1. oxygen vacancy in amorphous mixed In–Zn oxide, metal ratio In:Zn = 1:5, 150-atom sample no. 1, Fermi level at the conduction band minimum, against ½O2: HSE06 (remark: a learned potential made the glass; not checked against measurements; corrected for the glass's own relaxation) combined formation (lowest) and long-range migration energy, E_f + E_b, in the +2 charge state 2.97 eV
2. Al occupying a Si site at the coincidence-site-lattice Σ5 (310)[001] symmetric tilt boundary in fluorite NiSi2, substituting for Si 2.7 Å from the boundary plane, one solute atom per 0.92 nm²: r²SCAN (remark: not checked against measurements) ΔE_seg from a substitutional site in bulk NiSi2 (negative = attractive) 0.25 eV
3. amorphous Si3N4 with 4.3 NH2 and 4.3 NH per 100 Å² of surface, reaction RuO4 → RuO4* (in which the surface's Si-N bond parts) at a full inhibitor layer of butylamine (bound by BuNH2 → C4H11N*; 1.7 per nm²), less one molecule per cell,, 1.16 nm² cell, gas at 10 Pa: transition-state theory on optB88-vdW//r2SCAN+rVV10 (remark: not checked against measurements; a lower path may exist; from a constrained structure, not a true saddle; its edge-sharing tetrahedra may be unusually reactive; one patch of a glass that a learned potential made; the adsorbed precursor is ionized, so this holds only at about one per cell; the slab has a lower form; with estimated vibrations) decadic logarithm of the rate coefficient in s⁻¹ for reaction out of the adsorbed state at 250 °C -13.0
4. gaseous W(CO)2(N2)⁺, quartet, cation of: dicarbonyl(dinitrogen)tungsten: ωB97X-D3(BJ) zero-point vibrational energy 0.650 eV, lowest harmonic wavenumber ν̃_min 56 cm⁻¹, highest harmonic vibrational frequency 2453 cm⁻¹
5. vacancy-compensated Y-doped Pca2₁ Hf0.5Zr0.5O2, Y on 6.25% of cation sites and vacancies on 1.56% of O sites, (111) film at +1% biaxial strain, one quasi-random Hf15Zr15Y2O63 cell, uniform polarization reversal with oxygen crossing the cation planes, through Pbcm: r2SCAN+rVV10 average anion displacement relative to the cations 0.729 Å, Z* of an anion averaged over its travel -2.02 e
6. ZnO in the P63mc structure containing 5.9×10²⁰ gallium impurities per cubic centimeter on 1.39% of the zinc lattice positions, periodic array of neutral dopants, at the undoped r2SCAN lattice, no spin-orbit coupling: TASK on r2SCAN geometries (remark: the same calculation in HSE06 missed its lab check) Fermi level with the valence band maximum set to zero 2.807 eV, doping-induced increase in optical bandgap 0.834 eV, electron optical effective mass 0.397 m₀, intraband plasma frequency 1.43 eV
7. F-transfer step from adsorbed SiHF3 to the Mo(110) surface, SiHF3* → SiHF2* + F*: optB88-vdW//rev-vdW-DF2 (remark: the same calculation in rev-vdW-DF2 missed its lab check; the path may rise further; it probably has a faster way to split; only an estimate, as no saddle converged) transition-state energy relative to the adsorbed reactant 0.10 eV, E_TS relative to the gas-phase reactant -0.19 eV
8. organosilicate glass (SiCOH) with one methyl group to three Si (modelled as Si30C10O55H30), one CO2 molecule, at one cell's lowest site, centred 2.87 Å from the nearest atom of the undisturbed glass, closest contact O to H 2.83 Å: rev-vdW-DF2 on r2SCAN+rVV10 geometries (remark: not checked against measurements; the glass is a bond-switching model) solution energy (relative to the free gas, negative if bound) -0.35 eV
9. 3C-SiC [F-43m], vacancy on C's site, charge +2, no free-carrier scattering, 1e20 defects/cm³: HSE06 (partly with r2SCAN force constants) + T-matrix and Boltzmann transport (remark: the same calculation in r2SCAN missed its lab check on dopants that give free carriers; the defect's scattering is probably a little low; from a small supercell, whose images affect the defect strongly; a lower structure may have been missed; this charge state may not be the stable one) mean defect scattering rate of 2 THz phonons 0.36 ns⁻¹, mean defect scattering rate of 3 THz phonons 2.4 ns⁻¹, mean defect scattering rate of 4 THz phonons 14 ns⁻¹, mean defect scattering rate of 6 THz phonons 320 ns⁻¹, mean defect scattering rate of 8 THz phonons 110 ns⁻¹, mean defect scattering rate of 12 THz phonons 96 ns⁻¹
10. gas-phase reaction Mo(MeCp)(CO)2(NO) + Si(OH)4 → Mo(OSi(OH)3)(CO)2(NO) + MeCpH, second reactant: a molecular model of a silanol, in a model with no Si-H; surface modeled: silica; MeCpH: 1-methylcyclopentadiene: ωB97X-D3(BJ) (remark: another of the model's groups binds in the highest saddle, which may lie too low) entropy of activation at 298 K and 1 bar (singlet pathway, from separated reactants) -199.8 J/(mol K), zero-point vibrational energy contribution to the enthalpy of activation from separated reactants along the singlet path -9.0 kJ/mol
11. wurtzite Al0.67Sc0.33N with Mg on 6.25% of the cation sites and compensating vacancies on 2.08% of the N sites, stress-free, one quasi-random Al29Sc16Mg3N47 cell: r2SCAN+rVV10 (remark: this method missed its lab check) kt² 25.0 %
12. amorphous In-Ga-Zn oxide (In:Ga:Zn = 2:1:1), Zn atom (bonded to 4 O at 1.96 to 2.12 Å), defect-free, quenched sample 6: r²SCAN (remark: such values missed their lab check; a learned potential made the glass) QCC C_Q for Zn-67 -24.0 MHz, asymmetry η_Q of the quadrupole coupling tensor 0.66